Computed values

NbRu<sub>2</sub>Ti (P4/mmm), Co<sub>Ru</sub> center, 1 in every 16 substituted by MACE-MPA-0 (machine-learned potential) → substitution energy 0.52 eV
SrBe3O4 (P-62c), Ba substituting for Sr, 1 in 6 by r²SCAN (remark: doubtful: it includes the strain energy of another functional's geometry) → substitution energy 0.50 eV
Co2NiAl (I4/mmm), Cu substituting for Ni, 1 in 8 by PET-OMat-S (machine-learned potential) → substitution energy 0.46 eV
GeNV<sub>3</sub> (Cmcm), O<sub>N</sub> center, 1 in every 6 substituted by r²SCAN → substitution energy -0.84 eV
W2MoGe2Si4 (Cm), Ga substituting for Ge (next to 1 Mo, 5 Si and 4 W), 1 in 6 by WC (remark: doubtful: it includes the strain energy of another functional's geometry) → substitution energy -0.14 eV
AsLi<sub>3</sub> (P6/mmm), Hg<sub>Li</sub> center (2-fold site), 1 in every 24 substituted by PBEsol (remark: doubtful: it includes the strain energy of another functional's geometry) → substitution energy 1.07 eV
Al<sub>2</sub>NP (R-3m), C<sub>N</sub> center, 1 in every 7 substituted by PET-MAD-S 1.6 (machine-learned potential) → substitution energy 1.24 eV
CTa (F-43m), N<sub>C</sub> center, 1 in every 16 substituted by PET-MAD-S 1.6 (machine-learned potential) → substitution energy -1.50 eV
Se<sub>4</sub>TiZr (P2/m), La<sub>Zr</sub> center, +2.4% (100) epitaxial strain, dopant fraction 1/4 by r²SCAN (remark: doubtful: it includes the strain energy of another functional's geometry) → substitution energy 0.63 eV
Ga<sub>7</sub>Te<sub>10</sub> (R32), Sb<sub>Te</sub> center (site 2 of 5), 1 in every 20 substituted by SevenNet-l3i5 (machine-learned potential) → substitution energy 0.08 eV
SrHfC3N6 (R3), Sc substituting for Sr, 1 in 4 by PBE (remark: doubtful: it includes the strain energy of another functional's geometry) → substitution energy 1.84 eV
Nb3Ir (Pm-3n), W substituting for Nb, 1 in 24 by rev-vdW-DF2 (remark: doubtful: it includes the strain energy of another functional's geometry) → substitution energy 0.52 eV
MoNbSe<sub>4</sub> (P-6m2), W<sub>Mo</sub> center, 1 in every 4 substituted by PBE (remark: doubtful: it includes the strain energy of another functional's geometry) → substitution energy 0.26 eV
Hf<sub>2</sub>SSe<sub>2</sub>Te (P3m1), Cl<sub>S</sub> center, +1.2% biaxial strain in the (0001) plane (indexed on the ordered cell), 1 in 4 by PBE+D3(BJ) → substitution energy 0.17 eV
Nb<sub>3</sub>O<sub>8</sub>Ta (Cmmm), Cl<sub>O</sub> center (site 2 of 3), 1 in every 16 substituted by SevenNet-0 (machine-learned potential) → substitution energy 2.43 eV
chalcopyrite CuAlSe2 (I-42d), Te substituting for Se, 1 in 16 by PBEsol → substitution energy 0.79 eV
GaInO<sub>4</sub>Zn (R3m), Cd<sub>Ga</sub> center, 1 in every 4 substituted by MACE-MPA-0 (machine-learned potential) → substitution energy 3.09 eV
Au<sub>5</sub>CuSn<sub>6</sub> (C2/m), Cd<sub>Au</sub> center (site 1 of 3), 1 in every 15 substituted by PET-OMAD-S (machine-learned potential) → substitution energy 0.62 eV
HfZrTi2O8 (Pmm2), N substituting for O (site 4 of 8), 1 in 16 by r²SCAN (remark: doubtful: it includes the strain energy of another functional's geometry) → substitution energy 5.69 eV
2H-WSe2 (P63/mmc), Bi substituting for Se, 1 in 16 by PBE+D3(BJ) → substitution energy 2.42 eV
Ir<sub>7</sub>Pt (P-1), Au<sub>Pt</sub> center, 1 in every 4 substituted by SevenNet-l3i5 (machine-learned potential) → substitution energy 0.92 eV
HfO<sub>6</sub>RuSr<sub>2</sub> (C2/m), La<sub>Sr</sub> center, 1 in every 8 substituted by r²SCAN (remark: doubtful: it includes the strain energy of another functional's geometry) → substitution energy -1.49 eV
O<sub>2</sub>Ti (P3<sub>1</sub>21), P<sub>O</sub> center, 1 in every 18 substituted by SevenNet-l3i5 (machine-learned potential) → substitution energy 5.14 eV
AlBN2 (P-4m2), Si substituting for Al, 1 in 8 by PBE (remark: doubtful: it includes the strain energy of another functional's geometry) → substitution energy 2.02 eV
N<sub>8</sub>Nb<sub>5</sub>Ta<sub>3</sub> (Pm), Bi<sub>Nb</sub> center (site 1 of 5), 1 in every 10 substituted by r²SCAN → substitution energy 6.92 eV
AsClMg<sub>2</sub> (P3m1), Si<sub>As</sub> center, -1.2% biaxial strain in the (0001) plane (indexed on the ordered cell), 1 in 9 by PBE+D3 (remark: doubtful: it includes the strain energy of another functional's geometry) → substitution energy 2.30 eV
Ba<sub>2</sub>O<sub>6</sub>SnTi (Fm-3m), Ga<sub>Sn</sub> center, 1 in every 4 substituted by PBEsol → substitution energy 1.44 eV
Janus SSeSn, P<sub>S</sub> center, 1 in every 9 substituted by SevenNet-l3i5+D3(BJ) (machine-learned potential) → substitution energy 1.53 eV
calcite-type GaBO3 (R-3c), Si substituting for B, 1 in 8 by r²SCAN+rVV10 → substitution energy 3.29 eV
Ge<sub>3</sub>N<sub>4</sub> (I-43d), B<sub>Ge</sub> center, 1 in every 12 substituted by r²SCAN (remark: doubtful: it includes the strain energy of another functional's geometry) → substitution energy 0.46 eV
Al<sub>3</sub>As<sub>6</sub>Ga<sub>2</sub>In (P1), C<sub>As</sub> center (site 4 of 6), 1 in every 12 substituted by PET-OMat-S (machine-learned potential) → substitution energy 2.63 eV
PtSSn (P2<sub>1</sub>3), Te<sub>S</sub> center, 1 in every 8 substituted by rSCAN (remark: doubtful: it includes the strain energy of another functional's geometry) → substitution energy 0.91 eV